Simulation summary

## nickel dioxide, F_O in a sheet, 1 in 24
r2SCAN+rVV10 results
substitution energy: -0.83 eV

## ordered InTe₀.₅Se₀.₂₅S₀.₂₅ [No. 160], P_Te (site 2 of 2), 1 in 8
PBEsol+D3 results
remark: doubtful: it includes the strain energy of another functional's geometry
substitution energy: 1.03 eV

## delafossite AgAlO2 [R-3m], Pt substituting for Ag, 1 in 7
DFT (PBEsol) results
substitution energy: 0.79 eV

## AgBaNaSe₄Sn [No. 82], Pb_Na, 1 in 4
r2SCAN+SOC results
remark: doubtful: it includes the strain energy of another functional's geometry
substitution energy: 2.61 eV

## Nb13Rh3 [Amm2], Ag substituting for Rh (next to 12 Nb and 2 Rh), 1 in 6
BLYP results
remark: doubtful: it includes the strain energy of another functional's geometry
substitution energy: 1.69 eV

## lithium indium diphosphate [No. 4], Na_Li, 1 in 6
HSE06 hybrid DFT results
substitution energy: 0.35 eV

## GaPO2S2 [P1], As substituting for P, 1 in 6
MACE-MPA-0 (machine-learned potential) results
substitution energy: 2.30 eV

## ordered Cs₂S₀.₅Se₀.₅ [No. 166], Cl_S, 1 in 4
r2SCAN meta-GGA results
remark: doubtful
substitution energy: 0.01 eV

## tetragonal copper cadmium germanium selenide, Sb_Ge, 1 in 4
r2SCAN meta-GGA results
substitution energy: 1.08 eV

## F₆InMo [No. 148], W_Mo, 1 in 4
MS1 results
remark: doubtful: it includes the strain energy of another functional's geometry
substitution energy: 2.37 eV

## ordered AlAs₀.₈Sb₀.₂ [No. 8], S_As (site 2 of 2), 1 in 12
r2SCAN meta-GGA results
substitution energy: 0.50 eV

## Pt₂Sn₂Zn₃ [No. 194], As_Sn, 1 in 12
DFT (PBEsol) results
substitution energy: 0.54 eV

## Cu₃Ga₂Y [No. 194], Ge_Ga, 1 in 12
DFT (PBEsol) results
substitution energy: -0.22 eV

## theta-tantalum nitride [No. 187], P_N, 1 in 18
HSE06 hybrid DFT results
remark: doubtful: it includes the strain energy of another functional's geometry
substitution energy: 3.01 eV

## Y3CuSiS7 [P63], As substituting for S (site 2 of 3), 1 in 14
DFT-LDA results
remark: doubtful: it includes the strain energy of another functional's geometry
substitution energy: 3.02 eV

## zircon-type bismuth vanadate, Y_V, 1 in 6
DFT (PBEsol) results
substitution energy: 3.06 eV